| compound | case | functional | remark | result |
|---|---|---|---|---|
| SiH4(ads) → SiH3(ads) + H(ads) on C54 TiSi2(111) (Si termination, CH3CH(CH3)O precoverage 4.4 nm⁻²) | 1.36 nm² cell | harmonic transition-state theory on RPBE//rev-vdW-DF2 | the surface itself rearranges; an adsorbed state may be short-lived; the layer has a lower arrangement that the search missed; counts from the reactant's rearranged layer; the top may be too high, as its layer is in a higher form than the reactant's; the search may have missed a lower arrangement of the layer | log10 of the backward rate constant in s⁻¹ (300 °C, per site at unit coverages) 8.0 |
| Si2H6* → SiH3SiH2* + H* on Mo(110) precovered with 5.3 Cl/nm² | 1.12 nm² cell | harmonic transition-state theory on rev-vdW-DF2 | this method missed its lab check on clean surfaces' barriers; the layer rearranges into a higher form than its reference, and a lower one may exist; an adsorbate has partly split; an adsorbed state may be short-lived | log10 of the backward rate constant in s⁻¹ (300 °C, per site at unit coverages) 12.8 |
| the reaction SiCH3* + H* → CH4* + Si* on Si-terminated tetragonal MoSi2(112) precovered with 14.5 O per nm² | 1.24 nm² cell | harmonic transition-state theory on RPBE//rev-vdW-DF2 | the surface itself rearranges; the layer rearranges into a higher form than its reference, and a lower one may exist; the layer has a lower arrangement that the search missed; may include a further rebuilding of the surface; the products may have a lower form, or attract | log10 of the backward rate constant in s⁻¹ (300 °C, per site at unit coverages) 2.0 |
| elementary step N2* → 2N* on Ru(0001) with a F precoverage of 11.8 × 10¹⁴ atoms/cm² | 1.02 nm² cell | harmonic transition-state theory on RPBE//rev-vdW-DF2 | - | log10 of the backward rate constant in s⁻¹ (300 °C, per site at unit coverages) -20.2; log10 of the reaction probability per collision from the gas (300 °C, if the layer doesn't block it) -41.7 |
| reaction Mo((CH3)3CN)(N(CH3)2)* → Mo(N(CH3)2)* + (CH3)3CN* on Mo/N-terminated β-Mo2N(001) | - | harmonic transition-state theory on optB88-vdW//rev-vdW-DF2 | the same calculation in rev-vdW-DF2 missed its lab check on barriers; a much lower path may exist; an earlier saddle may be higher | log10 of the backward rate constant in s⁻¹ (300 °C, per site at unit coverages) 7.6 |
| decomposition of surface-bound Ta(CH3O)4 to surface-bound Ta(CH3O)3 and CH3O on silicon-terminated TaSi2(10-12) | - | harmonic transition-state theory on rev-vdW-DF2 | this method missed its lab check on barriers; the surface itself rearranges | log10 of the backward rate constant in s⁻¹ (300 °C, per site at unit coverages) 5.2 |
| reaction Al(CH3CH(CH2)CH3)2* + TiCpCl3* → Al(CH3CH(CH2)CH3)2Cl* + TiCpCl2* on Al-terminated Al3Ti(110) | - | harmonic transition-state theory on optB88-vdW//rev-vdW-DF2 | the same calculation in rev-vdW-DF2 missed its lab check on barriers; the program warned about an electronic state | log10 of the backward rate constant in s⁻¹ (300 °C, per site at unit coverages) 6.4 |
| reaction HCl* → Cl* + H* on Ni/Si-terminated NiSi(111) precovered with 3.5 Cl per nm² | 1.16 nm² cell | harmonic transition-state theory on rev-vdW-DF2 | this method missed its lab check on clean surfaces' barriers; the layer rearranges into a higher form than its reference, and a lower one may exist | log10 of the backward rate constant in s⁻¹ (300 °C, per site at unit coverages) 3.4 |